Task: estimate the r²SCAN+rVV10 result for AgTe8V4 (F-43m).
Answer: logarithmic derivative of the magnetic moment with respect to volume 0.53 and bulk modulus (K) 51.8 GPa

Q: What does r²SCAN+U give for perovskite F3FeNa?
A: The average atomic basin volume of sodium from Bader analysis is 8.2 Å³, the average atomic basin volume of iron from Bader analysis is 9.6 Å³ and the average atomic basin volume of fluorine from Bader analysis is 14.3 Å³.